DFT results

r2SCAN+rVV10 predicts that a C atom (in CH3; bonded to 3 H, and to O of the surface; one of 2 alike) of reacted AlMe3 (split into CH3Al (on O), CH3 (on O) and CH3CuO (with CuO from the slab, with no bond to the surface)) on bare Cu2O(111) (coverage 0.81 per nm²) (remark: another termination may be more stable; the surface is metastable, as it has a lower form; includes a rearrangement of the slab; other products may be lower) has a shortest C-H bond distance of 1.09 Å, a largest bond length d(C–H) of 1.10 Å, a length of the C-O bond to the substrate of 1.42 Å and a height h above the top non-H atom of the adsorbate-free slab of 1.9 Å.